DFT results

Crystal, Symmetry, Theory, Θ_D (elastic) [K]
Al4NPAs2, I-42m, GFN1-xTB (tight binding), 392.2
orthorhombic Co4Fe4Pt, No. 44, EAM (force field), 271.3
monoclinic CuGe2Sc2, No. 12, PBEsol, 431.1
tetragonal CS2Sc4Se, No. 139, PBEsol, 547.8